Relaxed structures from a DFT study of a free-standing (100) film of 6 cation layers cut from polar orthorhombic (Pca21) HfO2; polar axis c, 1×2 cell, bare, doped with 2 Nd for Hf and 1 O vacancy per 51 Å² cell

They can include metastable forms, forms that only their symmetry keeps from distorting, and reference structures, such as a clean host or a free molecule. Many lattices were held, and may come from another functional. Learned potentials proposed many of the starting structures, and made any amorphous part.

A film (22 Hf, 2 Nd and 47 O atoms), relaxed in r2SCAN+rVV10:
71
Lattice="5.0147 0 0 0 10.0762 0 0 0 29.5" pbc="T T F"
O 2.492 2.414 7.019
O 2.489 7.449 7.022
O 0.042 0.071 7.217
O 0.041 5.108 7.224
Hf 1.307 3.69 7.959
Hf 1.305 8.728 7.957
Hf 3.728 1.243 8.135
Hf 3.726 6.281 8.14
O 4.8 2.799 8.83
O 4.797 7.839 8.826
O 2.411 4.957 9.077
O 2.413 9.995 9.069
O 2.39 2.454 9.599
O 2.388 7.491 9.603
O 4.766 0.363 9.937
O 4.764 5.405 9.947
Hf 3.709 3.714 10.538
Hf 3.711 8.751 10.535
Hf 1.328 1.215 10.847
Hf 1.329 6.252 10.854
O 0.33 2.953 11.438
O 0.333 7.99 11.435
O 2.685 4.974 11.845
O 2.683 10.013 11.832
O 2.705 2.465 12.153
O 2.71 7.501 12.159
O 0.339 0.461 12.605
O 0.341 5.503 12.621
Hf 1.352 3.715 13.162
Hf 1.354 8.754 13.156
Hf 3.694 1.211 13.484
Hf 3.69 6.243 13.497
O 4.68 3.008 14.038
O 4.686 8.035 14.036
O 2.336 4.98 14.528
O 2.345 10.02 14.507
O 2.318 2.462 14.73
O 2.309 7.501 14.734
O 4.696 0.498 15.236
O 4.681 5.544 15.272
Hf 3.688 3.716 15.776
Hf 3.699 8.763 15.755
Hf 1.353 1.22 16.117
Hf 1.353 6.254 16.128
O 0.384 3.041 16.64
O 0.372 8.063 16.667
O 2.723 10.036 17.13
O 2.717 4.991 17.166
O 2.761 2.463 17.313
O 2.786 7.503 17.284
O 0.341 0.514 17.889
O 0.374 5.575 17.958
Hf 1.418 8.814 18.346
Hf 1.38 3.709 18.387
Hf 3.641 6.251 18.738
Hf 3.67 1.237 18.788
O 4.769 3.013 19.334
O 4.994 7.868 19.5
O 2.229 0.032 19.749
O 2.497 7.65 19.728
O 2.364 2.527 19.84
O 2.214 5.054 19.778
O 4.475 0.722 20.694
Hf 1.102 6.551 20.699
O 4.294 5.783 20.819
Hf 1.228 1.446 21.144
Nd 3.725 3.69 21.354
Nd 3.339 8.896 21.566
O 0.831 3.193 22.018
O 1.555 7.504 22.267
O 2.201 0.476 22.481

A film (22 Hf, 2 Nd and 47 O atoms), relaxed in r2SCAN+rVV10:
71
Lattice="5.0147 0 0 0 10.0762 0 0 0 29.7" pbc="T T F"
O 2.635 1.64 7.04
O 2.627 6.662 7.023
O 0.151 4.342 7.272
O 0.162 9.394 7.267
Hf 1.378 7.903 7.932
Hf 1.377 2.869 7.951
Hf 3.853 0.497 8.184
Hf 3.844 5.531 8.179
O 2.609 4.094 8.811
O 2.623 9.123 8.782
O 4.944 2.04 9.119
O 4.937 7.076 9.089
O 2.411 6.715 9.633
O 2.418 1.679 9.655
O 4.747 4.702 10.024
O 4.743 9.744 10.021
Hf 3.538 8.176 10.539
Hf 3.537 3.143 10.561
Hf 1.018 0.889 10.938
Hf 1.029 5.916 10.93
O 2.242 9.419 11.423
O 2.265 4.391 11.465
O 4.98 2.45 11.895
O 4.991 7.477 11.855
O 2.511 7.038 12.241
O 2.498 2.007 12.275
O 0.193 0.067 12.734
O 0.204 5.101 12.741
Hf 1.426 3.53 13.234
Hf 1.413 8.557 13.186
Hf 3.931 1.327 13.627
Hf 3.908 6.33 13.617
O 2.692 4.783 14.144
O 2.7 9.834 14.07
O 4.967 7.889 14.539
O 4.986 2.875 14.601
O 2.446 2.404 14.931
O 2.423 7.438 14.854
O 4.75 0.501 15.422
O 4.73 5.519 15.436
Hf 3.52 8.997 15.809
Hf 3.543 3.916 15.927
Hf 1.023 1.754 16.333
Hf 1.037 6.746 16.267
O 2.265 0.202 16.776
O 2.3 5.223 16.836
O 4.966 8.299 17.165
O 0.031 3.333 17.266
O 2.485 7.9 17.404
O 2.574 2.787 17.608
O 0.18 0.929 18.151
O 0.249 5.941 18.172
Hf 1.446 9.452 18.512
Hf 1.441 4.288 18.564
Hf 3.842 7.201 18.742
Hf 3.9 2.073 19.226
O 2.565 5.755 19.504
O 2.61 0.598 19.649
O 0.058 8.506 19.759
O 2.482 8.223 19.899
O 4.941 3.835 19.989
O 2.434 3.288 20.199
O 4.746 1.315 20.995
Hf 1.249 7.113 21.125
Hf 3.505 4.833 21.227
O 4.27 6.722 21.291
Nd 3.678 9.409 21.408
Nd 0.977 2.896 21.989
O 1.671 5.302 21.986
O 1.565 8.562 22.34
O 3.997 3.619 22.677

A film (22 Hf, 2 Nd and 47 O atoms), relaxed in r2SCAN+rVV10:
71
Lattice="5.0147 0 0 0 10.0762 0 0 0 29.6" pbc="T T F"
O 2.651 1.624 6.983
O 2.655 6.671 6.991
O 0.182 4.353 7.229
O 0.176 9.383 7.233
Hf 1.398 2.861 7.892
Hf 1.398 7.901 7.902
Hf 3.865 0.492 8.14
Hf 3.87 5.532 8.142
O 2.642 4.081 8.741
O 2.634 9.124 8.757
O 4.956 2.039 9.056
O 4.961 7.078 9.073
O 2.428 1.673 9.594
O 2.433 6.712 9.604
O 4.757 4.707 9.984
O 4.756 9.745 9.99
Hf 3.555 3.136 10.501
Hf 3.553 8.175 10.512
Hf 1.044 0.881 10.893
Hf 1.037 5.925 10.895
O 2.257 4.376 11.38
O 2.268 9.418 11.403
O 5.004 2.444 11.829
O 4.998 7.49 11.851
O 2.528 1.998 12.204
O 2.519 7.038 12.219
O 0.234 0.074 12.713
O 0.222 5.11 12.697
Hf 1.435 3.521 13.152
Hf 1.444 8.562 13.177
Hf 3.934 1.307 13.581
Hf 3.946 6.361 13.584
O 2.735 4.782 14.025
O 2.734 9.812 14.059
O 4.994 2.865 14.526
O 5.006 7.919 14.564
O 2.444 2.4 14.822
O 2.458 7.438 14.863
O 4.724 0.507 15.415
O 4.755 5.543 15.376
Hf 3.543 3.948 15.786
Hf 3.542 8.969 15.849
Hf 1.053 1.726 16.249
Hf 1.025 6.804 16.275
O 2.249 0.154 16.721
O 2.251 5.225 16.693
O 5.002 3.299 17.179
O 5.006 8.369 17.259
O 2.552 2.827 17.397
O 2.549 7.85 17.513
O 0.177 5.968 18.059
O 0.308 0.973 18.156
Hf 1.411 4.383 18.406
Hf 1.478 9.391 18.532
Hf 3.902 2.187 18.855
Hf 3.962 7.284 19.008
O 2.695 0.678 19.402
O 2.598 5.751 19.439
O 0.012 3.673 19.845
O 2.466 3.303 19.853
O 5.012 8.87 19.908
O 2.498 8.325 20.113
O 4.699 6.379 20.84
Hf 3.568 4.736 20.868
O 4.2 1.681 21.237
Hf 3.572 9.834 21.199
Nd 1.414 2.28 21.586
Nd 1.081 7.836 21.944
O 1.775 0.07 22.05
O 2.407 4.286 22.356
O 4.164 8.618 22.617

A film (22 Hf, 2 Nd and 47 O atoms), relaxed in r2SCAN+rVV10:
71
Lattice="5.0147 0 0 0 10.0762 0 0 0 29.6" pbc="T T F"
O 2.42 2.44 7.011
O 2.414 7.466 7.012
O 4.983 0.093 7.201
O 4.979 5.126 7.214
Hf 1.23 8.751 7.942
Hf 1.232 3.712 7.951
Hf 3.656 1.265 8.122
Hf 3.652 6.301 8.13
O 4.73 2.818 8.828
O 4.726 7.859 8.813
O 2.344 10.015 9.045
O 2.339 4.977 9.067
O 2.315 2.475 9.593
O 2.319 7.51 9.599
O 4.696 0.38 9.921
O 4.694 5.423 9.937
Hf 3.631 3.739 10.531
Hf 3.638 8.776 10.524
Hf 1.247 1.243 10.836
Hf 1.254 6.278 10.847
O 0.241 2.968 11.446
O 0.259 8.015 11.421
O 2.603 4.997 11.833
O 2.596 10.038 11.798
O 2.624 2.49 12.15
O 2.633 7.521 12.171
O 0.25 0.48 12.598
O 0.254 5.52 12.609
Hf 1.281 8.791 13.14
Hf 1.269 3.744 13.16
Hf 3.627 1.259 13.481
Hf 3.626 6.263 13.5
O 4.633 8.045 14.021
O 4.607 3.033 14.068
O 2.253 5.024 14.509
O 2.283 10.062 14.457
O 2.211 2.506 14.716
O 2.258 7.544 14.768
O 4.612 0.527 15.27
O 4.621 5.56 15.29
Hf 3.618 8.808 15.728
Hf 3.57 3.73 15.808
Hf 1.285 1.288 16.13
Hf 1.284 6.302 16.109
O 0.261 8.132 16.648
O 0.139 2.97 16.79
O 2.663 5.091 17.125
O 2.6 9.975 17.055
O 2.599 2.516 17.255
O 2.628 7.546 17.474
O 0.556 0.614 18.047
O 0.416 5.802 17.973
Hf 1.218 8.797 18.382
Nd 1.264 3.82 18.665
Hf 3.665 6.26 18.689
Nd 3.562 1.147 18.785
O 4.692 7.939 19.392
O 3.477 4.338 19.484
O 2.294 9.661 19.909
O 2.53 6.969 20.419
O 2.489 2.285 20.645
O 4.796 0.134 20.724
O 0.472 4.818 20.86
Hf 3.731 8.613 21.222
Hf 3.826 3.695 21.447
Hf 1.389 0.857 21.56
Hf 1.41 6.162 21.831
O 0.094 2.357 22.147
O 4.991 7.456 22.275
O 2.479 9.572 22.497
O 2.801 4.923 22.589

A film (22 Hf, 2 Nd and 47 O atoms), relaxed in r2SCAN+rVV10:
71
Lattice="5.0147 0 0 0 10.0762 0 0 0 29.6" pbc="T T F"
O 2.548 2.37 7.012
O 2.552 7.411 7.024
O 0.097 0.026 7.21
O 0.1 5.069 7.216
Hf 1.364 3.648 7.951
Hf 1.363 8.69 7.955
Hf 3.785 1.201 8.127
Hf 3.79 6.241 8.137
O 4.857 2.756 8.824
O 4.864 7.795 8.835
O 2.478 4.914 9.057
O 2.474 9.953 9.06
O 2.443 2.413 9.595
O 2.453 7.449 9.613
O 4.827 0.318 9.928
O 4.832 5.356 9.941
Hf 3.759 3.679 10.531
Hf 3.771 8.716 10.538
Hf 1.376 1.182 10.844
Hf 1.383 6.219 10.855
O 0.37 2.908 11.445
O 0.385 7.949 11.448
O 2.726 4.938 11.816
O 2.727 9.977 11.817
O 2.75 2.433 12.156
O 2.772 7.461 12.186
O 0.372 0.408 12.595
O 0.385 5.465 12.628
Hf 1.402 3.696 13.158
Hf 1.409 8.72 13.161
Hf 3.749 1.185 13.474
Hf 3.768 6.224 13.526
O 4.742 2.965 14.058
O 4.773 7.985 14.082
O 2.426 4.962 14.482
O 2.386 10.004 14.478
O 2.328 2.447 14.732
O 2.386 7.485 14.77
O 4.725 0.469 15.233
O 4.79 5.485 15.363
Hf 3.693 3.669 15.78
Hf 3.737 8.761 15.777
Hf 1.38 1.208 16.098
Hf 1.444 6.276 16.18
O 0.218 2.86 16.816
O 0.357 8.062 16.763
O 2.78 4.938 17.073
O 2.743 10.055 17.08
O 2.68 2.41 17.308
O 2.768 7.634 17.332
O 0.408 0.455 17.913
O 0.875 5.885 18.206
Hf 1.444 8.796 18.437
Hf 3.77 1.274 18.585
Nd 1.304 3.714 18.678
Nd 3.756 6.235 18.794
O 4.055 3.222 19.431
O 2.509 0.113 19.605
O 4.99 8.066 19.709
O 2.436 7.72 20.183
O 4.792 0.645 20.565
O 4.923 5.29 20.699
O 1.992 2.767 20.844
Hf 3.636 9.127 21.146
Hf 0.989 6.814 21.29
Hf 3.663 3.86 21.392
O 2.42 5.413 21.745
Hf 1.054 1.396 21.821
O 4.835 8.011 22.328
O 2.358 10.072 22.368
O 4.711 2.684 22.588

A film (22 Hf, 2 Nd and 47 O atoms), relaxed in r2SCAN+rVV10:
71
Lattice="5.0147 0 0 0 10.0762 0 0 0 29.7" pbc="T T F"
O 2.769 1.743 6.997
O 2.771 6.783 6.98
O 0.293 4.448 7.205
O 0.293 9.491 7.222
Hf 1.517 2.982 7.903
Hf 1.522 8.017 7.896
Hf 3.992 0.603 8.139
Hf 3.992 5.636 8.122
O 2.754 4.206 8.761
O 2.752 9.244 8.764
O 0.074 2.134 9.059
O 0.072 7.173 9.05
O 2.567 1.793 9.617
O 2.565 6.826 9.59
O 4.914 4.787 9.938
O 4.905 9.835 9.969
Hf 3.69 3.254 10.516
Hf 3.681 8.286 10.504
Hf 1.171 0.984 10.889
Hf 1.169 6.016 10.867
O 2.419 4.507 11.419
O 2.419 9.545 11.423
O 0.126 2.535 11.82
O 0.119 7.574 11.816
O 2.658 2.12 12.239
O 2.642 7.152 12.193
O 0.286 5.163 12.619
O 0.313 0.15 12.682
Hf 1.545 3.633 13.172
Hf 1.554 8.669 13.159
Hf 4.058 6.434 13.542
Hf 4.065 1.406 13.595
O 2.755 4.951 14.112
O 2.779 9.98 14.115
O 0.107 2.924 14.505
O 0.086 7.973 14.497
O 2.569 7.563 14.799
O 2.6 2.529 14.862
O 4.989 5.517 15.252
O 4.985 0.493 15.427
Hf 3.644 4.09 15.832
Hf 3.599 9.091 15.835
Hf 1.161 6.838 16.166
Hf 1.24 1.792 16.267
O 2.729 0.485 16.888
O 2.711 5.628 16.882
O 4.974 3.207 17.115
O 4.89 8.169 17.136
O 2.455 3.199 17.383
O 2.382 8.036 17.406
O 0.27 5.867 17.936
O 0.883 1.236 18.378
Hf 3.634 6.831 18.498
Hf 1.226 4.237 18.606
Nd 3.654 1.759 18.718
Nd 1.077 9.194 18.906
O 2.455 5.593 19.544
O 3.789 8.718 19.562
O 4.815 3.49 19.828
O 2.267 3.139 20.29
O 4.69 6.163 20.628
O 4.622 0.787 20.759
O 1.727 8.315 21.032
Hf 3.465 4.595 21.199
Hf 0.782 2.246 21.39
Hf 3.409 9.421 21.518
O 2.131 0.841 21.964
Hf 0.796 6.942 21.998
O 4.661 3.499 22.41
O 2.184 5.561 22.395
O 4.419 8.229 22.72

A film (22 Hf, 2 Nd and 47 O atoms), relaxed in r2SCAN+rVV10:
71
Lattice="5.0147 0 0 0 10.0762 0 0 0 29.7" pbc="T T F"
O 2.486 2.555 7.002
O 2.449 7.553 7.03
O 0.031 0.205 7.198
O 0.012 5.228 7.224
Hf 1.29 3.817 7.949
Hf 1.272 8.851 7.947
Hf 3.713 1.375 8.113
Hf 3.7 6.402 8.144
O 4.8 2.914 8.842
O 4.751 7.978 8.814
O 2.417 0.031 9.015
O 2.397 5.071 9.072
O 2.382 2.57 9.581
O 2.343 7.61 9.633
O 4.759 0.48 9.928
O 4.749 5.535 9.944
Hf 3.684 3.85 10.536
Hf 3.667 8.897 10.513
Hf 1.282 1.389 10.833
Hf 1.283 6.375 10.888
O 0.32 3.111 11.448
O 0.26 8.107 11.438
O 2.612 0.083 11.767
O 2.663 5.124 11.834
O 2.719 2.612 12.118
O 2.657 7.652 12.234
O 0.296 0.613 12.643
O 0.291 5.639 12.659
Hf 1.301 8.932 13.102
Hf 1.372 3.84 13.19
Hf 3.645 1.411 13.514
Hf 3.669 6.411 13.53
O 4.772 3.077 14.109
O 4.718 8.226 14.093
O 2.367 10.044 14.436
O 2.294 5.188 14.497
O 2.299 2.593 14.641
O 2.365 7.616 15.017
O 4.588 5.845 15.326
O 4.366 0.786 15.484
Hf 3.747 8.931 15.791
Nd 3.718 3.872 16.023
Nd 1.428 1.209 16.217
Hf 1.282 6.306 16.15
O 1.563 4.359 16.843
O 0.191 7.997 16.854
O 2.661 9.665 17.402
O 2.469 2.337 18.042
O 2.25 6.934 17.987
O 0.158 0.313 18.129
O 4.589 4.987 18.06
Hf 1.173 8.714 18.592
Hf 1.146 3.801 18.805
Hf 3.575 0.984 19.143
Hf 3.64 6.211 19.271
O 4.801 2.607 19.612
O 4.778 7.792 19.731
O 2.405 4.737 20.004
O 2.283 9.707 20.041
O 4.92 5.065 20.717
O 2.542 2.116 20.766
O 4.711 0.116 20.864
O 2.519 7.164 20.873
Hf 3.797 3.512 21.489
Hf 3.739 8.604 21.615
Hf 1.3 0.911 21.715
Hf 1.314 5.946 21.823
O 0.129 2.421 22.431
O 0.045 7.371 22.502
O 2.586 4.661 22.635
O 2.458 9.717 22.698

A film (22 Hf, 2 Nd and 47 O atoms), relaxed in r2SCAN+rVV10:
71
Lattice="5.0147 0 0 0 10.0762 0 0 0 29.5" pbc="T T F"
O 2.466 2.387 6.984
O 2.476 7.471 7.017
O 0.022 0.069 7.212
O 0.031 5.126 7.198
Hf 1.287 3.682 7.911
Hf 1.279 8.731 7.958
Hf 3.703 1.246 8.119
Hf 3.71 6.286 8.119
O 4.768 2.813 8.793
O 4.772 7.848 8.844
O 2.424 4.93 8.989
O 2.398 9.989 9.065
O 2.358 2.452 9.569
O 2.354 7.476 9.611
O 4.747 0.373 9.937
O 4.742 5.424 9.936
Hf 3.664 3.741 10.498
Hf 3.674 8.767 10.524
Hf 1.3 1.239 10.832
Hf 1.246 6.309 10.883
O 0.3 2.978 11.393
O 0.294 8.05 11.47
O 2.59 5.002 11.764
O 2.676 10.051 11.824
O 2.716 2.494 12.119
O 2.673 7.545 12.171
O 0.356 0.54 12.643
O 0.238 5.533 12.681
Hf 1.333 3.711 13.118
Hf 1.369 8.839 13.165
Hf 3.691 1.297 13.483
Hf 3.602 6.312 13.527
O 4.699 3.026 14.045
O 4.726 8.119 14.074
O 2.235 4.997 14.396
O 2.406 0.007 14.532
O 2.259 2.419 14.701
O 2.3 7.679 14.739
O 4.73 0.566 15.345
O 4.175 5.969 15.526
Hf 3.732 8.813 15.734
Nd 3.706 3.761 15.952
Hf 1.424 1.224 16.15
Nd 1.264 6.257 16.174
O 0.749 3.137 16.727
O 0.217 8.215 16.955
O 2.719 9.973 17.188
O 2.791 2.428 17.747
O 2.646 7.364 17.838
O 0.426 0.624 18.052
O 0.12 5.2 18.069
Hf 1.361 8.855 18.507
Hf 1.224 3.539 18.692
Hf 3.727 1.121 18.956
Hf 3.877 6.359 19.122
O 2.575 4.831 19.438
O 4.759 2.74 19.74
O 0.281 7.684 19.796
O 2.61 9.766 19.837
O 2.313 2.38 20.427
O 4.898 0.218 20.696
O 4.812 5.286 20.766
O 2.787 7.318 20.775
Hf 3.588 3.812 21.314
Hf 1.139 6.494 21.566
Hf 3.657 8.961 21.56
Hf 1.101 1.387 21.662
O 2.252 4.943 22.262
O 4.789 2.641 22.432
O 2.392 0.107 22.511
O 0.04 7.836 22.516

A film (22 Hf, 2 Nd and 47 O atoms), relaxed in r2SCAN+rVV10:
71
Lattice="5.0147 0 0 0 10.0762 0 0 0 29.6" pbc="T T F"
O 2.503 2.469 6.99
O 2.46 7.453 6.995
O 0.047 0.118 7.173
O 0.021 5.131 7.207
Hf 1.299 3.724 7.936
Hf 1.285 8.755 7.913
Hf 3.731 1.283 8.095
Hf 3.709 6.311 8.118
O 4.814 2.824 8.845
O 4.761 7.888 8.787
O 2.407 4.98 9.05
O 2.441 10.007 8.968
O 2.388 2.48 9.573
O 2.346 7.521 9.594
O 4.772 0.391 9.905
O 4.755 5.448 9.928
Hf 3.684 3.768 10.52
Hf 3.667 8.813 10.483
Hf 1.271 1.317 10.829
Hf 1.287 6.303 10.86
O 0.262 8.025 11.42
O 0.307 3.035 11.467
O 2.606 0.003 11.727
O 2.665 5.051 11.811
O 2.72 2.543 12.116
O 2.669 7.58 12.172
O 0.296 0.541 12.622
O 0.298 5.565 12.654
Hf 1.321 8.854 13.083
Hf 1.383 3.775 13.183
Hf 3.671 1.356 13.51
Hf 3.677 6.365 13.486
O 4.708 8.173 14.061
O 4.834 2.984 14.181
O 2.35 10.025 14.397
O 2.291 5.154 14.468
O 2.352 2.576 14.644
O 2.327 7.619 14.859
O 4.543 5.863 15.348
O 4.372 0.65 15.422
Hf 3.729 8.844 15.779
Nd 3.693 3.876 16.042
Nd 1.391 1.17 16.129
Hf 1.3 6.331 16.057
O 0.224 7.969 16.822
O 1.524 4.466 16.888
O 2.656 9.7 17.356
O 2.44 7.06 17.75
O 2.55 2.367 17.861
O 0.105 0.2 18.038
O 4.44 4.723 18.228
Hf 1.231 8.69 18.551
Hf 1.214 3.707 18.797
Hf 3.561 1 18.996
Hf 3.587 6.211 19.201
O 4.974 2.381 19.572
O 0.084 7.434 19.654
O 2.047 5.064 19.964
O 2.121 9.962 19.952
O 2.369 2.535 20.549
O 4.525 0.12 20.736
O 2.5 7.485 20.668
O 4.51 5.211 20.902
Hf 0.913 1.375 21.409
Hf 0.94 6.451 21.53
Hf 3.299 3.904 21.7
Hf 3.306 9.012 21.69
O 4.728 2.655 22.369
O 4.794 7.808 22.413
O 2.066 0.209 22.571
O 2.048 5.147 22.61

A film (22 Hf, 2 Nd and 47 O atoms), relaxed in r2SCAN+rVV10:
71
Lattice="5.0147 0 0 0 10.0762 0 0 0 29.6" pbc="T T F"
O 4.924 5.656 7.019
O 4.788 0.335 7.168
O 2.247 2.745 7.215
O 2.35 7.92 7.385
Hf 1.073 4.29 7.888
Hf 1.041 9.263 8.147
Hf 3.562 1.616 8.182
Hf 3.68 6.693 8.224
O 4.806 3.064 8.744
O 2.64 5.098 8.832
O 2.481 0.117 9.183
O 4.959 7.995 9.231
O 0.105 5.442 9.592
O 4.974 0.441 9.759
O 2.613 2.513 9.962
O 2.596 7.55 10.115
Hf 3.825 4.081 10.456
Hf 3.743 9.186 10.724
Hf 1.297 1.385 10.978
Hf 1.086 6.588 10.97
O 0.09 2.894 11.472
O 2.348 5 11.595
O 4.6 7.749 11.935
O 2.205 9.833 11.872
O 4.83 5.202 12.079
O 4.68 0.355 12.37
O 2.247 2.323 12.686
O 1.779 7.008 12.993
Hf 1.095 3.978 13.12
Hf 3.63 6.272 13.287
Nd 0.933 8.998 13.63
Hf 3.578 1.336 13.801
O 4.881 2.795 14.186
O 2.599 4.816 14.331
O 0.022 5.263 14.66
O 3.769 7.655 14.801
O 2.504 10.047 14.943
O 4.941 0.418 15.27
O 2.658 2.437 15.41
Hf 3.962 3.893 15.795
Nd 1.595 6.311 15.974
Hf 3.911 9.039 16.314
Hf 1.431 1.257 16.481
O 0.747 8.302 16.606
O 0.284 2.918 16.911
O 2.872 4.881 17.231
O 2.71 0.033 17.522
O 0.334 5.487 17.742
O 2.941 7.562 17.668
O 0.177 0.234 18.005
O 2.439 2.341 18.127
Hf 1.232 3.849 18.626
Hf 1.44 8.722 18.631
Hf 3.801 6.125 18.879
Hf 3.715 1.153 19.146
O 4.943 7.765 19.489
O 4.928 2.722 19.637
O 2.571 4.791 19.843
O 2.419 9.868 20.009
O 0.047 5.117 20.423
O 2.582 7.314 20.371
O 4.899 0.137 20.769
O 2.734 2.171 20.856
Hf 3.978 3.619 21.419
Hf 3.862 8.617 21.377
Hf 1.487 6.047 21.458
Hf 1.453 0.944 21.712
O 0.177 7.391 22.218
O 0.28 2.489 22.386
O 2.753 4.898 22.436
O 2.616 9.654 22.581
